Compound	Space group	Method	Formation energy [eV/atom]
GaInNi₂	P4/mmm, #123	DFT (r2SCAN)	-0.24
ZnLaCa	I4mm, #107	DFT (r2SCAN)	-0.19
PdFe₂Nb	P4/mmm, #123	DFT (r2SCAN)	0.01
Ni₇La₃Si₄	C2/m, #12	DFT (r2SCAN)	-0.59
NiFr₆Si₂O₈	P1̄, #2	r²SCAN+U	-2.14
InNi₄Se₈	F4̄3m, #216	DFT (r2SCAN)	-0.34
KFe2O4(O2)	P-1	r²SCAN+U	-1.12
YAu4Zn6	P-6m2	DFT (r2SCAN)	-0.39
Hf3CoPd2Zn3	P-62m	DFT (r2SCAN)	-0.42
Ga₃PdSc₄	P4/mmm, #123	DFT (r2SCAN)	-0.71
Ba2OSe	Cmc21	r²SCAN+rVV10	-2.47
C₄H₈Br₂N₄Zn	P2₁/c, #14	r²SCAN+rVV10	-0.24